Simulation summary

* Tl2S (thallium(I) sulfide) (space group P-3m1, #164): HSE06+D3 energy of formation -0.3 eV/atom; vs experimental value: Tl2S (anti-CdI2 type): formation enthalpy -97 kJ/mol, or -0.335 eV/atom
* Lu9Na5K4O18 (space group P-3m1, #164): HSE06 computed least direct gap 5.50 eV
* 1.5-micron-thick Al3InAsP3 with 1E15/cm³ doping: PBEsol energy above the binaries 38.2 meV per atom
* h-BN strained by (+0.7%, +0.7%) with C substituting for B at (0,0) and N at (0,0), O for N at (-1,0), and Be for B at (1,0): ΔSCF with r2SCAN triplet above the ground state 2.85 eV
* SbOBr (antimony oxybromide) (space group P4/nmm, #129): r2SCAN+rVV10 density 6.09 g/cm³, energy above competing phases 30 meV/atom, cohesive energy 3.48 eV/atom
* BaAlSi (space group P63/mmc), (10-13) surface: r2SCAN+rVV10 surface energy 0.9 J/m2
* Ge3SiO8 (space group P3221): HSE06 computed least direct gap 5.88 eV
* AlSc3H (space group Pm-3m, #221): r2SCAN+rVV10 net moment 0.5 μB/atom
* BMe2Cl, 100 °C: B3LYP-D3(BJ) saddle energies with OrbMol vibrations in transition-state theory and a hole-coating simulation log10 of the exposure that coats the hole, in Pa·s 1.41
* Rh3ZrB(210) (space group Pm-3m, #221): r2SCAN+rVV10 surface energy 2.6 J/m2
* CsCl-type InRh(211): r²SCAN surface energy 1.4 J/m2
* FeB-type CuLa: r²SCAN volume 25 Å³/atom